Computed values

| Crystal | System | Theory | Shortest bond from adsorbate C to surface Rh [Å] | C-H bond length within the adsorbate [Å] | C-C bond length within the adsorbate [Å] |
|---|---|---|---|---|---|
| C2H2 adsorbed on the Rh(111) surface precovered with 4.0 × 10^14 CH3C/cm² | 1.01 nm² cell | rev-vdW-DF2 | 2.00 | 1.10 | 1.39 |